DFT results

## substrate-free Hf0.5Zr0.5O2 film 8 cation layers thick, cut parallel to the (100) plane of the tetragonal P42/nmc crystal, indices based on a 3.6 × 3.6 × 5.2 Å unit cell, alternating Hf/Zr layers, 2 substitution(s) of 2 F for one O per 37 Å² on each side
PBEsol on r2SCAN+rVV10 geometries results
remark: not checked against measurements; it may have no barrier to the lower form; rough, as the bare film leaves this phase; only metastable
energy of the exchange reaction between the bare film and HF, evolving H2O, per O replaced by 2 F (negative if exothermic): -1.850 eV

## substrate-free HfO2 film 2 cation layers thick, cut parallel to the (110) plane of the tetragonal P42/nmc crystal, Miller indices refer to a 3.6 × 3.6 × 5.2 Å cell, 2 O per 26 Å² cell on each surface replaced by 2 F each
r2SCAN on r2SCAN+rVV10 geometries results
remark: not checked against measurements; the film left that phase as it relaxed, and what it became depends on the search; the bare film was held to its symmetry
energy of the exchange reaction between the bare film and HF, evolving H2O, per O replaced by 2 F (negative if exothermic): -3.755 eV

## Pca2_1 ZrO2 (001) slab in vacuum (6 cation layers), c-axis polarization, 27 Å² cell, 1 H2O added to each surface, 1 H⁺ relocated from the positively poled to the negatively poled surface
LDA on r2SCAN+rVV10 geometries results
remark: not checked against measurements; rough, as the bare film leaves this phase
reaction energy per cell of the bare film taking up H2O (negative when exothermic): -4.373 eV